At the HSE06 ΔSCF on r²SCAN+rVV10 geometries level, a C atom (in C12H29N3Ta; bonded to N and 3 C) of the adsorbed product of the step O-H* + Ta(NtBu)(NEt2)3 → O-Ta(NtBu)(NEt2)2* + HNEt2 on hydroxylated α-Al₂O₃(0001) termination with 15.3 μ-OH/nm² (coverage 0.73 per nm²) (remark: not checked against measurements; the product may have lower forms) shows a core-level C 1s binding-energy shift (relative to C bonded to N and 3 C in gaseous Ta(NtBu)(NEt2)3) of -1.08 eV.

At the RPBE ΔSCF on r²SCAN+rVV10 geometries level, a surface Co atom (bonded to H and 9 Co, and to C of the adsorbate; level with the adsorbate-free surface's top heavy atom) beside the adsorbed product of the step NMe2* → MeN=CH2* + H* (earlier: NMe2 is adsorbed alone) on clean Co(0001) (coverage 1.19 per nm²) (remark: its lab check passed, but had no case like this; its calibration, in a metal, may not carry over; the product may have lower forms; about the mean of a spin-split line) shows a binding energy of the Co 2p3/2 photoemission line (zero at the Fermi level, calibrated using one measured line) of 778.21 eV.

According to r²SCAN+rVV10 + transition-state theory with a kT/h prefactor, a regular silicon-silicon bond near the interface of SiO₂ on Si₀.₅Ge₀.₅(001) biaxially strained to match silicon (1.6 Å into the Si0.5Ge0.5 from interface 1, total charge 0, reaction: Si-Si + NH3 → Si-NH2 + H-Si) (remark: one path at one site in one model; an end point may not be fully relaxed; the start differs between HSE06 and r2SCAN; not checked against measurements) has a log10 of the ZPE-corrected forward rate constant in s⁻¹ at 125 °C of -15.5 and a log10 of the ZPE-corrected forward rate constant in s⁻¹ at 400 °C of -3.7.

At the PBEsol on r²SCAN geometries level, Bi diffusing by the vacancy mechanism in B₂Zr (P6/mmm, no. 191) (on Zr's site, paired with a vacancy of Zr, rich limits set by the pure elements or spontaneous vacancies, ignoring other compounds) (remark: the same calculation in r2SCAN missed its lab check; may not be converged with the cell's size; an upper bound; diffusion in real samples may be far faster) shows a Zr-rich activation energy for diffusion via equilibrium vacancies of 10.69 eV and a B-rich activation energy for diffusion via equilibrium vacancies of 7.45 eV.

At the harmonic transition-state theory on optB88-vdW//rev-vdW-DF2 level, CH₃C(CH₂)OH(a) → CH₃C(CH)OH(a) + H(a) on RuAl(110)-Al/Ru (remark: the same calculation in rev-vdW-DF2 missed its lab check on barriers) shows a decadic logarithm of the forward rate coefficient in s⁻¹ at 200 °C of 12.0, a decadic logarithm of the forward rate coefficient in s⁻¹ at 300 °C of 12.2, a decadic logarithm of the forward rate coefficient in s⁻¹ at 400 °C of 12.4, a log10 of the reverse rate constant in s⁻¹ at 300 °C, per site at unit coverages of 8.0 and a base-10 logarithm of the reactive sticking coefficient at 300 °C of 0.0.

At the DFT-r2SCAN level, an O atom (bonded to 1 Ga and 3 Zn; 3.62 Å from the defect) at an O vacancy with one H 2.3 Å away (charge -1; as H on metal; the missing O was bonded to 2 Ga and 1 Zn; the metals nearest to the vacant site are Ga at 1.6 Å, Ga at 1.8 Å, Zn at 2.5 Å, Zn at 2.9 Å and Zn at 3.3 Å) in amorphous ternary oxide containing gallium and zinc in a mole ratio of 1 to 5 (remark: such values missed their lab check; a learned potential made the glass; metals trap two of the electrons, and in HSE06 such forms are almost never as stable as charge +1) shows a NQCC C_Q for ¹⁷O of -1.26 MHz and an asymmetry η_Q of the quadrupole coupling tensor of 0.23.

According to HSE06-D3(BJ)//r²SCAN+rVV10, the reaction Sn-O-H* + InMe3 → Sn-O-InMe2* + CH4 (next cycle's ligand exchange; following O-H* + SnCl4 → O-SnCl3* + HCl and then O-SnCl3* + H2O → O-SnCl2(OH)* + HCl and then O-SnCl2(OH)* + H2O → O-SnCl(OH)2* + HCl and then O-SnCl(OH)2* + H2O → O-Sn(OH)3* + HCl; the grafted Sn is bonded to one O and one OH of the surface) on low-cristobalite SiO₂(101) carrying 4.9 single (Q³) SiOH groups per 100 Å² (1.63 nm² cell) (remark: the starting surface has a lower form) has a calculated thin-slab band gap including surface states before the reaction of 6.18 eV, an E_HOMO − E_vac of the slab before the reaction step of -8.82 eV and a vacuum-referenced LUMO level of the slab prior to the reaction of -2.64 eV.

At the DFT-HSE06 level, the C-vacancy pair (C_N–V_N) in cubic BN (charge -1, spin 1/2, about Cs symmetry, nucleus: B with 4 N at 1.54 to 1.57 Å, 5.16 Å from the atom with the most spin, mean of 2 alike) (remark: in a test radical the isotropic part was over 25% off the all-electron value) shows an isotropic hyperfine parameter a for ¹¹B of 8.22 MHz and a b(¹¹B) (A∥ = a + 2b) of 1.07 MHz.

According to transition-state theory on RPBE with r²SCAN+rVV10's prefactor, a single Hf atom adsorbed on Ag(100) (remark: the same calculation in r2SCAN+rVV10 missed its lab check on barriers; the prefactor is assumed, and may be tenfold off) has a k_ex per path, adatom ↔ surface atom (T = 25 °C) of 6.6e+09 s⁻¹, a k_ex per path, adatom ↔ surface atom (T = 100 °C) of 2.1e+10 s⁻¹ and a k_ex per path, adatom ↔ surface atom (T = 250 °C) of 7.7e+10 s⁻¹.

According to r²SCAN on r²SCAN+rVV10 geometries, a free-standing (001) film of 6 cation layers cut from tetragonal (P42/nmc) ZrO2 (indexed on a 3.6 × 3.6 × 5.2 Å cell, with 2 × (O replaced by 2 F) on each face per 26 Å² cell) (remark: not checked against measurements; the bare film is only metastable; it may have no barrier to the lower form; only metastable) has a ΔE per O → 2 F exchange vs. the bare slab (HF in, H₂O out, negative if favorable) of -1.927 eV.

At the HISS level, a Si dangling bond (backed by three O) with added Br near the interface of SiO2 on Si0.75Ge0.25(001) strained to Si (3.6 Å into the amorphous SiO2 from interface 2) (remark: one site in one model; the site was built around H, so may be tight; a lower structure may be missing; not checked against measurements) shows a dissociation energy for release of a free Br atom, defect charge q = 0 in both initial and final states of 4.22 eV, an energy cost of removing the bound Br as a free atom with the Fermi energy at the valence band edge E_v of Si₀.₇₅Ge₀.₂₅ of 4.21 eV, a binding energy relative to an isolated Br atom with the Fermi level at midgap of Si₀.₇₅Ge₀.₂₅ (positive = bound) of 4.22 eV and an energy gain on capture of a neutral Br atom from vacuum (Fermi level at the Si₀.₇₅Ge₀.₂₅ conduction-band minimum, positive if exothermic) of 4.22 eV.

At the harmonic transition-state theory on RPBE//rev-vdW-DF2 level, the reaction Ni(EtCp)2* → Ni(cyclo[C(CHCH3)CHCHCHCH])(EtCp)* + H* on Ni/Si-terminated NiSi(111) precovered with 3.9 CH3 per nm² (1.54 nm² cell) (remark: any barrier to entering the layer is left out; may be too fast, as any rise to the separated fragments isn't counted) shows a common logarithm of the reaction probability per surface collision from the gas phase at 300 °C, layer blocking not included of -17.1.

According to r²SCAN+rVV10, S₂W (P6₃/mmc, no. 194) (2H polytype, in tension along [0001], other stresses relaxed) has a true stress at 1% elongation of 0.46 GPa, a true stress at 2.5% elongation of 0.96 GPa, a true stress at 5% elongation of 1.49 GPa, a true stress at 7.5% elongation of 1.75 GPa, a true stress at 8.8% elongation of 1.79 GPa and a true stress at 10% elongation of 1.81 GPa.

At the DFT-r2SCAN level, a Zn atom (bonded to 4 O; 2.81 Å from the defect) at an O vacancy (charge +2; the missing O was bonded to 1 Ga and 3 Zn; nearest metals Zn at 1.7 Å, Ga at 2.3 Å, Ga at 2.6 Å, Zn at 2.8 Å and Zn at 2.8 Å) in a-In–Ga–Zn–O with cation ratio In:Ga:Zn = 1:3:6 (remark: such values missed their lab check; a learned potential made the glass; includes a lasting rearrangement of the glass; the sign means little, as η is near 1) shows a ⁶⁷Zn quadrupolar coupling constant C_Q of 27.4 MHz and an asymmetry η_Q of the quadrupole coupling tensor of 0.98.

According to transition-state theory on r²SCAN+rVV10 with PBEsol's prefactor, a single Au atom adsorbed at the B step edge (triangular microfacet) of Ti(0001) (remark: this method missed its lab check on barriers) has a rate constant k(25 °C) per path for hops along the step's lower edge of 4.6e+06 s⁻¹, a rate constant k(100 °C) per path for hops along the step's lower edge of 5.5e+07 s⁻¹, a rate constant k(250 °C) per path for hops along the step's lower edge of 9.2e+08 s⁻¹ and a rate constant k(400 °C) per path for hops along the step's lower edge of 4.4e+09 s⁻¹.

According to PBEsol with a finer k-mesh on r²SCAN+rVV10 geometries, a shorted capacitor of tetragonal (P4mm) PbZr0.5Ti0.5O3 (001) between TiC(001) electrodes (16 cation planes thick, ending in (Zr,Ti)O2 below and PbO above, ordered alloy, rock-salt TiC strained to fit the film, abrupt single-domain model) (remark: not checked against measurements; the electrode is strained by up to 7.7%) has an up-polarity energy with respect to down polarity of 0.40 J/m^2.

At the DFT-r2SCAN level, a freestanding (111) thin film (t = 2.31 nm) of AlTi (P4/mmm, no. 123) (indices of the four-atom cell, 10 atomic layers, 300 K, current along [1-10]) (remark: not checked against measurements; a lower magnetic state may have been missed; magnetic here, unlike the bulk, perhaps spuriously; functionals differ widely on its moments) shows a ballistic-limit G/W of 15.3 G₀/nm, a conductance per unit cross-section in the ballistic limit of 0.513 ×10¹⁵ S/m², a Sharvin conductance per unit area relative to the bulk value of 0.610, a ratio of electrical conductivity to that of the bulk for a common constant relaxation time of 0.466 and a majority-spin fraction of the ballistic conductance of 49 %.

According to HSE06-D3(BJ)//r²SCAN+rVV10, the etch step *HfF4 + HF(g) → *HfF4-F + H (on 1 O) (HF splitting its H-F bond) on fluorinated m-HfO₂(1̄11) with 18.3 F/nm² (at a site where one Hf atom starts bonded to O at 1.96, O at 1.98, O at 2.22, F at 2.01, F at 2.05, F at 2.14, F at 2.34 Å, 1.31 nm² cell) (remark: not checked against measurements; the surface is metastable, as it has a lower form) has an initial-state adsorption energy E_ads (negative values indicate binding) of -0.71 eV and a ΔE from the separated reactants to the product of 0.65 eV.

According to HSE06 + transition-state theory with a kT/h prefactor, a Ga dangling bond (backed by three N) near the interface of SiO2 on the polar faces of GaN (0.7 Å into the GaN from interface 1, the Ga face, (0001), of GaN against SiO2, total charge 0, reaction: among the atoms of Ga-Cl + H2O, a step that breaks Ga-O, Ga-O and Ga-Cl and forms Ga-Cl, Ga-O and Ga-O) (remark: one path at one site in one model; a more direct path may be much lower; not checked against measurements) has a log₁₀ of the forward reaction rate constant, s⁻¹, at 125 °C of -3.7, a log₁₀ of the forward reaction rate constant, s⁻¹, at 400 °C of 3.3, a common logarithm of the reverse rate per second at 125 °C of -8.2 and a common logarithm of the reverse rate per second at 400 °C of 0.6.

At the DFT-r2SCAN level, Pt diffusing by the vacancy mechanism in CZr (Fm3̄m, no. 225) (on C's site, paired with a vacancy of C) shows a Bader charge on Pt at the saddle point of -1.28 e, a μ(Pt) at the transition state of 0 μ_B, a V_rel (saddle point) of 24.9 Å^3, a minimum Pt-C distance at the transition state of 2.12 Å and a minimum Pt-Zr distance at the transition state of 2.55 Å.

According to PBEsol on HSE06 geometries, Mg on Ga's site next to interstitial Ga in β-Ga2O3 (C2/m) (charge +1, spin 1/2, on the Ga site with 6 O at a mean 2.00 Å, about C1 symmetry, nucleus: Mg with 6 O at 2.01 to 2.17 Å, part of the defect, 3.22 Å from the atom with the most spin) (remark: this charge is never the stable one) has a local spin population from Voronoi analysis of 0.001 electrons.

According to harmonic transition-state theory on optB88-vdW//rev-vdW-DF2, the reaction Ni(CO)4* → Ni(CO)3* + CO* on Ni-terminated δ-Ni2Si(100) (axes b < a < c) precovered with 3.8 CO per nm² (1.05 nm² cell) (remark: the same calculation in rev-vdW-DF2 missed its lab check on clean surfaces' barriers; the layer rearranges into a higher form than its reference, and a lower one may exist; only an estimate, as no saddle converged; may be too fast, as any rise to the separated fragments isn't counted) has a common logarithm of the reaction probability per surface collision from the gas phase at 300 °C, layer blocking not included of 0.0.

At the harmonic transition-state theory on rev-vdW-DF2 level, the reaction Rh(acac)(cod)* → Rh(cyclo[CCH2CH2CHCHCH2CH2CH])(acac)* + H* on Rh(211) precovered with 7.9 NH per nm² (1.78 nm² cell, acac: acetylacetonate, cod: 1,5-cyclooctadiene) (remark: this method missed its lab check on clean surfaces' barriers; the surface itself rearranges; the layer rearranges into a higher form than its reference, and a lower one may exist; any barrier to entering the layer is left out; may be too fast, as any rise to the separated fragments isn't counted) shows a common logarithm of the reaction probability per surface collision from the gas phase at 300 °C, layer blocking not included of -4.4.

At the ωB97M-V/C-PCM//B3LYP-D4 level, the attack of water on silicon (modeled by the Si(SiH₃)(OH)₂-H cluster), aided by H₃PO₄(aq), with rupture of the Si–H bond (3 further explicit waters, etchant at 1 mol/L, associative path) (remark: this method missed its lab check) shows a free energy of activation ΔG_act (25 °C, max. rise from reactants or any prior minimum) of 92.3 kJ/mol and a log10 of the Eyring rate constant per bond (s⁻¹) at 25 °C and 1 M etchant of -3.4.

At the DFT-r2SCAN level, a Ga atom (with a share of the trapped electrons; neighbours O at 1.89, 1.93 and 1.98 Å; nearest metal In at 2.60 Å; 2.78 Å from the defect) at interstitial H (charge -1; as a hydroxyl; nearest metals Zn at 2.3 Å, Zn at 2.4 Å, Zn at 2.6 Å, Ga at 2.8 Å and Ga at 3.5 Å) in a-In–Ga–Zn–O with cation ratio In:Ga:Zn = 1:2:1 (remark: such values missed their lab check; a learned potential made the glass; metals trap two of the electrons, and in HSE06 such forms are almost never as stable as charge +1; includes a lasting rearrangement of the glass) shows a ⁷¹Ga quadrupole coupling constant (C_Q) of 21.4 MHz and an asymmetry η_Q of the quadrupole coupling tensor of 0.68.

According to rev-vdW-DF2, the reaction CH3* → CH2* + H* on Si-terminated Mo3Si(110) precovered with 7.4 CH3 per nm² (1.35 nm² cell) (remark: not checked against measurements; the layer rearranges into a lower form than its reference; the layer has a lower arrangement that the search missed) has a Δ_rE for separately adsorbed species of 0.35 eV.

According to optB88-vdW//rev-vdW-DF2, the reaction Ir(EtCp)(cod)* + O* → Ir(cyclo[C(CHCH3)CHCHCHCH])(cod)* + OH* on Ir(211) precovered with 7.7 O per nm² (1.82 nm² cell, cod: 1,5-cyclooctadiene) (remark: the same calculation in rev-vdW-DF2 missed its lab check on clean surfaces' barriers) has a ΔE‡ from the separately adsorbed reactants of 0.82 eV.

According to transition-state theory on r²SCAN+rVV10, the reaction Si-O + NH3 → Si-NH2 + H-O of one molecule with one Si-O bond in amorphous HfSiO4 (at one 1.62 Å bond picked as typical, with the attacked Si bonded to 4 O, and the leaving O to 2 Si at an angle of 138° to the bond) (remark: not checked against measurements; a learned potential made the glass; other bonds change too; the search is unsure in glasses with a metal; includes the molecule's move from another atom, where it may react more easily; no tunnelling or back reaction) has a log10 of the rate constant in s⁻¹ from the pre-reaction complex at 400 °C of -3.2 and a log10 of the rate constant in s⁻¹ from the pre-reaction complex at 900 °C of 4.0.

At the r²SCAN on HSE06 geometries level, In on the P site (In_P) in InP (charge -1, spin 1/2, about Cs symmetry, nucleus: In with 3 P at 2.56 to 2.61 Å and 1 In at 2.65 Å, 2.65 Å from the atom with the most spin, mean of 2 alike) shows a local spin population from Voronoi analysis of 0.038 electrons.

At the DFT-PBEsol level, diffusion of the interstitial Cu along the (11-22) twin boundary in WC-type TaN (remark: not checked against measurements) shows a segregation energy referenced to the identical defect in bulk TaN (negative values favor segregation) of -7.51 eV.

At the one-shot HSE06 on r²SCAN+rVV10 orbitals and geometries level, a free-standing fluorite (Fm-3m) CeO₂(111) slab with 5 cation layers (with 2 × (O added as a peroxide) on each face per 51 Å² cell) (remark: not checked against measurements; one-shot gaps come out too wide in this compound; the k-mesh can miss a band edge) shows an electron affinity measured from the bulk E_C to the mean of the two surface vacuum levels of 3.57 eV.

At the r²SCAN with HSE06 band edges level, a substitutional W impurity at the Zn site (W_Zn) in ordered Mg₀.₁₂₅Zn₀.₈₇₅Se (F4̄3m, no. 216) (an ordered alloy, on the 4b site with 4 Se neighbours at a mean 2.47 Å) (remark: such peaks were too low in GaN) shows a peak photon energy emitted if hole capture by the +1 charge state is radiative of 1.00 eV.